Calculated properties

Compound	System	Theory	Remark	Result
perfect CsCl-structured NiAl	0 K tensile loading normal to (112), laterally clamped and unsheared, slip excluded by the minimal cell, tension-positive convention	DFT (PBEsol)	-	normal stress at 18% strain 26.7 GPa; normal stress at 21% strain 27.6 GPa; normal stress at 24% strain 28.0 GPa; normal stress at 27% strain 28.0 GPa; normal stress at 27.75% strain 28.0 GPa; normal stress at 28.5% strain 27.9 GPa
perfect crystal of hcp Ru	0 K tensile loading normal to (30-31), laterally clamped and unsheared, slip excluded by the minimal cell, tension-positive convention	DFT (r2SCAN)	-	normal stress at 0% strain -0.1 GPa; normal stress at 3% strain 16.2 GPa; normal stress at 6% strain 28.4 GPa; normal stress at 9% strain 37.2 GPa; normal stress at 12% strain 43.4 GPa; normal stress at 15% strain 47.3 GPa
Σ9 (221)[1-10] symmetric tilt grain boundary in face-centred cubic Au with Sn replacing Au at the boundary	Sn at one atom per 0.51 nm² of GB, loading along the GB normal at 0 K, no Poisson relaxation, 76-site bicrystal cell, narrowest dimension 5.8 Å, GB separation 13 Å, strain from clean bicrystal length L_0, σ > 0 in tension	DFT (r2SCAN)	-	normal stress at 18% strain 6.6 GPa
Σ9 (221)[1-10] symmetric tilt grain boundary in face-centred cubic Cu with Te replacing Cu at the boundary	Te at one atom per 0.39 nm² of GB, loading along the GB normal at 0 K, no Poisson relaxation, 80-site bicrystal cell, narrowest dimension 5.1 Å, GB separation 12 Å, strain from clean bicrystal length L_0, σ > 0 in tension	DFT (r2SCAN)	not fully relaxed; a rearranged structure's, as it has already given way in part	normal stress at 12% strain 7.7 GPa; normal stress at 19.5% strain 6.5 GPa; normal stress at 21% strain 7.0 GPa
the Σ3 (111)[1-10] symmetric tilt grain boundary in CsCl-type RhAl	pulled along its normal at 0 K with the lateral lattice held, 28-site bicrystal 4.2 Å across at its narrowest with boundaries 12 Å apart, 450 eV cutoff, strain counted from the clean bicrystal's length, tension positive	RPBE	-	normal stress at 0% strain -0.4 GPa; normal stress at 3% strain 6.8 GPa; normal stress at 6% strain 12.1 GPa; normal stress at 9% strain 15.9 GPa; normal stress at 10.5% strain 17.4 GPa; normal stress at 11.25% strain 14.2 GPa
ideal bcc W crystal	0 K tensile loading normal to (112), laterally clamped and unsheared, slip excluded by the minimal cell, tension-positive convention	DFT (r2SCAN)	-	normal stress at 33.75% strain 51.6 GPa; normal stress at 34.5% strain 51.5 GPa; normal stress at 36% strain 51.4 GPa; normal stress at 39% strain 50.9 GPa; normal stress at 42% strain 50.2 GPa